Calculated properties

Compound; Symmetry; System; Functional; Remark; Result
Ca2Si5N8; Cc; -; r2SCAN's bands and phonons, by Fröhlich's formula; -; Fröhlich coupling α of the more strongly coupled carrier, with r2SCAN's phonons 4.3
La2Pd3Au4; Fmmm; (001) surface; r2SCAN; -; surface energy 1.01 J/m²
Tm5Ni2In4; Pbam; -; r2SCAN; -; energy of the cheapest swap of two unlike atoms 1.61 eV
BiGe3Te6(01-1) surface; P-1; -; r2SCAN+rVV10; -; work function 5.19 eV
Sr3Ta4O12; Im-3; -; r2SCAN+rVV10; -; net moment 0.00 μB per atom
barium bismuth tantalate; I4/mmm; -; r2SCAN; -; energy of formation -2.56 eV per atom
Hf4ZnN2; R-3m; -; r2SCAN; -; "density 12.41 g/cm³; energy above competing phases 61 meV/atom; cohesive energy 6.40 eV/atom; states at Fermi level 0.45 per eV per atom"
K3Hg8In3(110) surface; Immm; -; r2SCAN+rVV10; -; surface energy 0.49 J/m²
CaZnIn; Pnma; -; r2SCAN; -; "shear modulus 33 GPa; Young's modulus 81 GPa"
Ba2Ti11O24; P1; species: O2; r2SCAN; -; "energy to give off O2 7.70 eV per molecule; mass that the first step gives off as O2 2.5 %"
Ag2MgSnS4; Pc; -; r2SCAN+rVV10; -; volume 23.6 Å³ per atom
RbCu2VS4; Ama2; -; r2SCAN; another defect is cheaper; energy of the cheapest swap of two unlike atoms 2.47 eV
SrRuO4; I41/a; -; r2SCAN; -; volume 14.6 Å³ per atom
mawbyite (PbFe2(AsO4)2(OH)2); -; -; r2SCAN+U; -; energy of formation -1.49 eV per atom
NdBO3; Pnma; -; r2SCAN; -; electronic permittivity by r2SCAN 3.56
K2Nb3F9; P-1; -; r2SCAN; -; volume 16.4 Å³ per atom